Relaxed structures from a DFT study of interstitial Li at the P core of the 30° Shockley partial in GaP (F-43m)

They can include metastable forms and reference structures, such as a clean host or a free molecule. Learned potentials proposed many of the starting structures, and made any amorphous part.

The defect in the dipole's cell (Ga288LiP288, charge +1), relaxed in r2SCAN:
577
Lattice="20.6184 -18.908 0.9328 19.5518 18.908 -0.8187 0 0 15.4207" pbc="T T T"
P 12.015 9.046 -0.344
Ga 27.621 9.824 -0.273
P 16.535 5.897 -0.175
Ga 25.44 6.667 -0.197
P 18.74 9.034 -0.156
P 25.411 9.028 -0.201
Ga 14.26 9.823 -0.224
Ga 20.968 9.811 -0.151
P 14.284 12.189 -0.198
P 21.07 2.741 -0.067
Ga 16.602 3.541 -0.111
Ga 23.287 3.527 -0.092
P 23.222 5.887 -0.145
Ga 18.767 6.673 -0.144
P 20.969 12.177 -0.118
Ga 16.524 12.968 -0.128
Ga 23.189 12.955 -0.142
P 23.216 15.333 -0.065
Ga 21.181 0.383 0.045
P 16.583 15.33 -0.044
Ga 18.815 16.134 -0.03
P 12.475 -0.441 0.138
Ga 14.632 0.399 0.051
Ga 25.828 -2.747 0.23
Ga 12.5 -2.807 0.279
P 28.168 -6.67 0.388
P 30.425 -3.449 0.388
Ga 10.321 -6.063 0.452
Ga 30.408 -5.835 0.48
P 10.35 -3.746 0.46
P 8.072 -6.738 0.574
Ga 5.904 -2.829 0.611
Ga 32.691 -2.701 0.826
P 5.914 -0.403 0.793
Ga 3.741 0.456 0.895
P 39.637 -0.407 1.053
Ga 37.428 0.399 1.117
P 32.868 -0.356 1.228
P 4.058 2.785 1.152
Ga 6.331 3.549 1.216
P 6.385 5.907 1.317
Ga 33.162 3.603 1.441
P 33.199 5.952 1.477
Ga 8.641 6.666 1.499
P 9.224 -0.602 1.609
P 10.989 2.7 1.625
P 30.952 2.885 1.609
Ga 28.759 6.725 1.61
P 28.744 9.073 1.632
Ga 10.895 9.861 1.559
Ga 13.22 3.534 1.733
P 13.163 5.894 1.658
P 26.559 5.9 1.723
Ga 15.403 6.677 1.739
P 15.384 9.038 1.717
Ga 24.3 9.802 1.736
P 17.725 2.747 1.84
P 24.406 2.745 1.839
Ga 19.95 3.529 1.849
Ga 26.615 3.536 1.776
P 19.884 5.888 1.792
Ga 22.109 6.667 1.783
P 22.079 9.028 1.773
Ga 17.62 9.815 1.769
P 17.629 12.177 1.804
P 24.294 12.166 1.765
Ga 19.859 12.946 1.821
P 28.887 -0.392 1.882
Ga 24.535 0.386 1.936
P 19.869 15.314 1.906
Ga 22.059 16.096 1.89
P 15.652 -0.399 2.032
P 22.323 -0.404 1.972
Ga 11.317 0.381 1.993
Ga 17.864 0.392 1.99
P 18.007 -16.141 2.12
Ga 20.226 -15.337 2.085
P 20.234 -3.544 2.107
Ga 15.782 -2.758 2.133
Ga 22.458 -2.761 2.109
P 20.294 -12.98 2.164
Ga 15.861 -12.181 2.221
Ga 22.524 -12.193 2.173
P 15.867 -9.825 2.245
P 22.549 -9.834 2.202
Ga 24.785 -9.051 2.245
Ga 18.087 -9.043 2.203
P 18.067 -6.685 2.187
P 24.778 -6.69 2.219
Ga 20.291 -5.902 2.171
P 13.575 -3.562 2.222
P 26.973 -3.537 2.198
Ga 29.204 -2.71 2.239
Ga 30.939 0.627 2.242
Ga 13.616 -5.922 2.263
Ga 27.014 -5.897 2.289
Ga 9.197 -2.887 2.31
P 29.279 -9.863 2.392
Ga 11.42 -9.078 2.372
P 11.406 -6.726 2.4
P 31.533 -6.667 2.443
Ga 6.953 -5.968 2.512
P 6.969 -3.598 2.564
Ga 7.25 0.407 2.62
Ga 33.784 -5.911 2.652
P 33.836 -3.549 2.735
Li 4.872 -1.548 2.722
Ga 36.097 -2.776 2.827
P 2.707 -0.393 2.857
Ga 0.484 0.421 2.916
P 36.336 -0.418 3.028
Ga 34.141 0.363 3.126
P 7.501 2.717 3.133
P 34.247 2.754 3.326
Ga 32.096 6.719 3.425
Ga 9.79 3.451 3.48
Ga 29.885 3.694 3.548
P 9.775 5.838 3.459
P 29.858 6.018 3.539
P 12.015 9.044 3.513
Ga 12.016 6.666 3.561
Ga 14.258 9.827 3.634
Ga 27.633 9.828 3.575
P 14.352 2.743 3.702
P 27.727 2.756 3.697
Ga 16.592 3.53 3.749
P 16.529 5.89 3.682
P 23.229 5.889 3.708
Ga 18.763 6.67 3.713
Ga 25.447 6.677 3.656
P 18.741 9.033 3.699
P 25.417 9.038 3.654
Ga 20.97 9.814 3.705
P 14.276 12.194 3.661
P 20.98 12.182 3.739
Ga 16.516 12.968 3.736
Ga 23.206 12.961 3.707
Ga 27.801 0.372 3.826
P 21.075 2.743 3.786
Ga 23.29 3.528 3.761
P 16.564 15.33 3.826
P 23.266 15.345 3.777
P 19.004 -0.402 3.91
P 25.605 -0.406 3.903
Ga 14.48 0.394 3.93
Ga 21.211 0.386 3.891
Ga 18.793 16.132 3.86
P 21.327 -16.132 4.01
Ga 23.565 -15.335 4.022
Ga 19.117 -2.759 4.025
P 12.234 -0.417 4.037
Ga 16.899 -15.346 4.065
P 16.96 -12.983 4.133
P 23.639 -12.979 4.105
Ga 19.179 -12.192 4.1
P 19.198 -9.831 4.127
Ga 21.425 -9.047 4.126
P 21.411 -6.688 4.108
Ga 16.955 -5.906 4.116
Ga 23.643 -5.908 4.132
P 16.903 -3.548 4.056
P 23.588 -3.55 4.06
Ga 12.447 -2.77 4.136
Ga 25.817 -2.756 4.092
Ga 25.882 -12.197 4.168
P 25.915 -9.833 4.186
Ga 14.759 -9.052 4.184
P 14.739 -6.697 4.175
P 28.171 -6.667 4.242
P 30.44 -3.445 4.239
P 12.547 -9.845 4.268
Ga 28.16 -9.044 4.292
Ga 10.266 -5.907 4.316
Ga 30.412 -5.833 4.333
P 10.225 -3.512 4.326
P 8.063 -6.72 4.424
Ga 5.997 -2.854 4.633
P 6.199 -0.435 4.64
Ga 32.728 -2.733 4.67
Ga 31.008 0.623 4.723
Ga 3.925 0.42 4.783
P 39.573 -0.408 4.939
Ga 37.368 0.402 5.003
P 4.09 2.77 5.001
P 33.059 -0.413 5.074
Ga 6.349 3.539 5.06
P 6.395 5.902 5.162
Ga 33.183 3.609 5.277
P 33.207 5.956 5.333
Ga 8.646 6.666 5.348
P 30.988 2.869 5.425
Ga 10.895 9.863 5.413
P 10.947 2.675 5.506
P 13.151 5.877 5.518
Ga 28.754 6.733 5.489
P 28.742 9.079 5.494
Ga 13.2 3.51 5.598
Ga 26.606 3.541 5.612
P 19.886 5.887 5.646
P 26.555 5.904 5.578
Ga 15.395 6.669 5.594
Ga 22.11 6.665 5.636
P 15.383 9.033 5.57
P 22.077 9.026 5.629
Ga 17.62 9.814 5.624
Ga 24.297 9.801 5.591
P 24.286 12.163 5.627
P 29.064 -0.342 5.728
P 17.73 2.747 5.692
P 24.398 2.746 5.695
Ga 19.954 3.528 5.702
P 17.638 12.177 5.656
Ga 19.866 12.965 5.675
P 19.924 15.329 5.749
Ga 22.147 16.138 5.731
P 15.673 -0.405 5.829
P 22.301 -0.407 5.843
Ga 17.879 0.392 5.811
Ga 24.504 0.386 5.817
P 17.993 -16.139 5.98
Ga 20.215 -15.336 5.951
P 20.289 -12.978 6.02
Ga 22.519 -12.187 6.031
P 18.066 -6.685 6.047
Ga 20.289 -5.903 6.03
P 13.578 -3.566 6.043
P 20.231 -3.545 5.968
Ga 15.783 -2.762 5.971
Ga 22.454 -2.763 5.968
Ga 11.185 0.37 6.041
Ga 15.866 -12.179 6.076
P 15.869 -9.823 6.105
P 22.549 -9.828 6.057
Ga 18.088 -9.042 6.061
Ga 24.787 -9.045 6.102
P 24.785 -6.682 6.074
Ga 13.62 -5.926 6.103
Ga 27.024 -5.885 6.143
P 26.995 -3.519 6.05
Ga 29.233 -2.678 6.087
P 29.281 -9.864 6.244
Ga 11.42 -9.082 6.194
P 11.409 -6.731 6.191
P 31.53 -6.666 6.3
Ga 6.957 -6.007 6.387
Ga 9.187 -2.887 6.382
Ga 33.779 -5.909 6.518
P 6.988 -3.658 6.52
P 33.822 -3.546 6.615
Ga 36.079 -2.765 6.698
P 2.756 -0.401 6.662
Ga 0.55 0.413 6.731
Ga 7.091 0.42 6.713
P 36.266 -0.402 6.927
Ga 34.053 0.422 7.049
P 7.462 2.745 7.01
P 9.161 -0.595 7.06
P 34.234 2.786 7.193
Ga 9.764 3.47 7.348
P 9.767 5.85 7.317
Ga 32.088 6.725 7.278
Ga 29.892 3.59 7.382
P 29.873 5.949 7.384
Ga 12.012 6.67 7.417
P 12.015 9.046 7.367
Ga 27.624 9.816 7.438
P 27.708 2.772 7.542
P 16.534 5.897 7.536
Ga 25.439 6.668 7.514
P 25.41 9.028 7.51
Ga 14.261 9.824 7.487
P 14.285 12.19 7.513
Ga 27.878 0.419 7.619
P 14.375 2.743 7.555
P 21.07 2.741 7.644
Ga 16.602 3.541 7.6
Ga 23.287 3.527 7.619
P 23.222 5.886 7.566
Ga 18.766 6.673 7.567
P 18.739 9.032 7.555
Ga 20.966 9.811 7.561
P 20.967 12.173 7.595
Ga 16.526 12.97 7.586
Ga 23.186 12.954 7.569
P 23.209 15.316 7.642
P 25.665 -0.394 7.73
P 16.591 15.331 7.668
Ga 18.829 16.134 7.696
P 12.474 -0.441 7.85
P 18.966 -0.4 7.773
Ga 14.631 0.399 7.762
Ga 21.181 0.383 7.755
P 21.337 -16.134 7.857
Ga 16.898 -15.342 7.929
Ga 23.573 -15.335 7.871
P 16.886 -3.543 7.913
P 23.597 -3.543 7.912
Ga 19.104 -2.757 7.881
Ga 25.828 -2.747 7.94
P 16.96 -12.98 7.991
P 23.643 -12.979 7.951
Ga 19.18 -12.191 7.958
Ga 25.887 -12.205 8.018
P 19.201 -9.831 7.983
P 25.917 -9.838 8.039
Ga 14.748 -9.049 8.04
Ga 21.428 -9.045 7.982
P 14.724 -6.69 8.033
P 21.416 -6.686 7.963
Ga 16.944 -5.903 7.973
Ga 23.648 -5.903 7.986
Ga 12.505 -2.807 7.99
P 12.527 -9.826 8.123
Ga 28.159 -9.048 8.147
P 28.168 -6.67 8.098
P 30.425 -3.449 8.099
Ga 10.321 -6.064 8.163
Ga 30.407 -5.835 8.191
P 10.359 -3.747 8.175
P 8.076 -6.75 8.29
Ga 5.855 -2.788 8.424
Ga 32.691 -2.701 8.538
P 5.9 -0.413 8.54
Ga 3.755 0.434 8.647
P 39.64 -0.406 8.773
Ga 37.434 0.399 8.83
P 32.867 -0.356 8.939
P 4.058 2.778 8.867
Ga 6.327 3.55 8.931
P 6.385 5.909 9.028
Ga 33.162 3.603 9.152
P 33.199 5.953 9.187
Ga 8.641 6.667 9.21
P 9.217 -0.601 9.325
P 10.988 2.699 9.335
P 30.952 2.886 9.319
Ga 28.76 6.721 9.321
P 28.746 9.067 9.343
Ga 10.895 9.862 9.269
Ga 13.218 3.534 9.443
P 13.163 5.894 9.369
P 26.558 5.9 9.433
Ga 15.403 6.678 9.449
P 15.386 9.04 9.428
Ga 24.299 9.805 9.447
P 24.405 2.745 9.549
Ga 26.614 3.536 9.486
P 19.884 5.887 9.503
Ga 22.108 6.667 9.494
P 22.079 9.028 9.484
Ga 17.621 9.819 9.48
P 17.636 12.182 9.514
P 24.294 12.166 9.477
Ga 19.864 12.967 9.533
P 28.886 -0.392 9.593
Ga 24.535 0.386 9.647
P 17.725 2.747 9.551
Ga 19.95 3.529 9.56
P 19.916 15.33 9.615
Ga 22.138 16.132 9.597
P 15.652 -0.399 9.742
P 22.323 -0.405 9.683
Ga 11.31 0.377 9.703
Ga 17.864 0.392 9.701
P 18.008 -16.141 9.831
Ga 20.228 -15.339 9.801
P 20.234 -3.544 9.817
Ga 15.785 -2.757 9.844
Ga 22.458 -2.761 9.819
P 20.294 -12.98 9.874
Ga 15.861 -12.181 9.932
Ga 22.524 -12.193 9.885
P 22.549 -9.833 9.912
Ga 18.087 -9.043 9.913
P 18.067 -6.685 9.897
P 24.778 -6.689 9.929
Ga 20.291 -5.902 9.881
P 13.58 -3.562 9.933
P 26.973 -3.536 9.909
Ga 29.204 -2.71 9.949
P 15.867 -9.825 9.955
Ga 24.785 -9.05 9.955
Ga 13.617 -5.923 9.974
Ga 27.014 -5.897 9.999
Ga 9.196 -2.888 10.019
Ga 30.939 0.627 9.952
P 29.28 -9.863 10.102
Ga 11.421 -9.08 10.082
P 11.408 -6.728 10.11
P 31.533 -6.667 10.153
Ga 6.956 -5.969 10.224
P 6.981 -3.614 10.279
Ga 7.221 0.398 10.338
Ga 33.785 -5.911 10.363
P 33.838 -3.549 10.446
Ga 36.101 -2.777 10.537
P 2.728 -0.406 10.573
Ga 0.529 0.409 10.629
P 36.336 -0.418 10.739
Ga 34.142 0.363 10.836
P 7.501 2.714 10.842
P 34.247 2.754 11.036
Ga 32.096 6.719 11.136
Ga 9.783 3.451 11.187
P 9.776 5.838 11.169
P 12.016 9.044 11.223
Ga 29.885 3.693 11.259
P 29.858 6.017 11.251
Ga 12.016 6.667 11.271
Ga 14.258 9.828 11.343
Ga 27.634 9.823 11.286
P 14.352 2.743 11.412
P 27.726 2.756 11.407
P 16.529 5.889 11.392
P 23.229 5.889 11.419
Ga 18.762 6.67 11.423
Ga 25.446 6.678 11.367
P 18.74 9.032 11.409
P 25.416 9.038 11.364
Ga 20.968 9.814 11.415
P 14.277 12.195 11.371
P 20.979 12.18 11.447
Ga 16.518 12.971 11.444
Ga 23.201 12.966 11.419
Ga 27.801 0.372 11.537
P 21.075 2.743 11.496
Ga 16.591 3.53 11.459
Ga 23.29 3.528 11.471
P 16.574 15.332 11.534
P 23.256 15.334 11.493
P 19.004 -0.402 11.62
P 25.604 -0.406 11.614
Ga 14.48 0.394 11.64
Ga 21.212 0.386 11.601
Ga 18.809 16.132 11.553
P 21.33 -16.134 11.721
Ga 23.565 -15.333 11.732
Ga 19.117 -2.759 11.736
P 12.235 -0.418 11.745
Ga 16.899 -15.346 11.776
P 16.96 -12.982 11.843
P 23.639 -12.976 11.815
Ga 19.18 -12.192 11.81
P 19.198 -9.831 11.838
Ga 21.425 -9.047 11.836
P 21.411 -6.688 11.818
Ga 16.955 -5.906 11.827
Ga 23.643 -5.908 11.842
P 16.904 -3.548 11.768
P 23.588 -3.55 11.77
Ga 12.45 -2.771 11.846
Ga 25.817 -2.756 11.803
Ga 25.882 -12.194 11.878
P 25.916 -9.83 11.896
Ga 14.759 -9.052 11.895
P 14.74 -6.697 11.886
P 30.44 -3.445 11.949
P 12.547 -9.845 11.979
Ga 28.16 -9.043 12.003
P 28.172 -6.666 11.952
Ga 10.266 -5.907 12.025
Ga 30.413 -5.832 12.043
P 10.231 -3.513 12.033
P 8.067 -6.729 12.133
Ga 5.93 -2.787 12.236
P 6.184 -0.421 12.336
Ga 32.728 -2.733 12.378
Ga 31.008 0.623 12.433
Ga 3.938 0.408 12.453
P 39.575 -0.406 12.641
Ga 37.373 0.402 12.711
P 4.089 2.765 12.708
P 33.059 -0.413 12.783
Ga 6.345 3.541 12.764
P 6.395 5.903 12.871
Ga 33.183 3.608 12.987
P 33.207 5.956 13.044
P 30.988 2.869 13.136
Ga 8.645 6.667 13.057
Ga 10.895 9.864 13.123
P 10.946 2.676 13.214
P 13.151 5.877 13.228
Ga 28.754 6.733 13.201
P 28.742 9.079 13.207
Ga 13.199 3.51 13.307
Ga 26.606 3.541 13.323
P 26.555 5.904 13.289
Ga 15.395 6.669 13.304
Ga 22.11 6.665 13.346
P 15.383 9.033 13.281
P 22.077 9.026 13.338
Ga 17.62 9.814 13.333
Ga 24.297 9.802 13.303
P 24.287 12.164 13.337
P 29.064 -0.342 13.438
P 17.73 2.747 13.402
P 24.398 2.746 13.406
Ga 19.954 3.529 13.413
P 19.886 5.887 13.356
P 17.638 12.177 13.365
Ga 19.866 12.966 13.38
Ga 22.146 16.14 13.431
P 15.673 -0.405 13.539
Ga 17.879 0.392 13.522
Ga 24.504 0.386 13.527
P 19.924 15.33 13.458
P 22.301 -0.407 13.554
P 17.994 -16.139 13.69
Ga 20.217 -15.336 13.655
P 20.289 -12.978 13.73
Ga 22.519 -12.185 13.74
Ga 20.289 -5.903 13.741
P 20.231 -3.545 13.679
Ga 15.784 -2.762 13.683
Ga 22.454 -2.763 13.679
Ga 11.189 0.371 13.748
Ga 15.867 -12.179 13.786
P 15.869 -9.823 13.816
P 22.549 -9.826 13.767
Ga 18.088 -9.042 13.771
Ga 24.787 -9.044 13.812
P 18.066 -6.684 13.758
P 24.785 -6.681 13.785
Ga 13.62 -5.926 13.814
P 13.578 -3.567 13.755
P 26.995 -3.519 13.761
Ga 29.233 -2.678 13.797
Ga 11.42 -9.082 13.905
P 11.409 -6.731 13.902
Ga 27.025 -5.884 13.853
P 29.281 -9.863 13.954
P 31.53 -6.665 14.01
Ga 6.955 -5.999 14.084
P 6.978 -3.646 14.128
Ga 9.183 -2.887 14.081
Ga 33.78 -5.908 14.227
P 33.823 -3.545 14.324
P 2.756 -0.397 14.349
Ga 36.08 -2.765 14.401
Ga 0.55 0.413 14.428
Ga 7.113 0.426 14.359
P 36.266 -0.402 14.634
P 7.464 2.746 14.717
P 9.165 -0.598 14.769
Ga 34.053 0.422 14.758
P 34.234 2.786 14.903
P 9.767 5.851 15.027
Ga 32.088 6.725 14.989
Ga 9.765 3.471 15.057
Ga 29.892 3.59 15.093
P 29.873 5.949 15.096
Ga 12.013 6.67 15.127
Ga 27.879 0.419 15.33
P 14.375 2.743 15.265
P 27.709 2.772 15.252
P 25.665 -0.394 15.44
P 18.966 -0.4 15.483
P 21.337 -16.133 15.565
Ga 16.898 -15.342 15.637
Ga 23.572 -15.333 15.568
P 16.886 -3.543 15.624
P 23.597 -3.543 15.623
Ga 19.104 -2.757 15.592
P 16.96 -12.98 15.701
P 23.643 -12.977 15.661
Ga 19.18 -12.191 15.667
Ga 25.888 -12.205 15.726
P 19.201 -9.831 15.694
P 25.917 -9.838 15.75
Ga 21.428 -9.045 15.693
P 14.724 -6.69 15.744
P 21.416 -6.686 15.673
Ga 16.944 -5.903 15.683
Ga 23.648 -5.903 15.696
P 12.527 -9.825 15.834
Ga 14.748 -9.049 15.751
Ga 28.159 -9.048 15.856
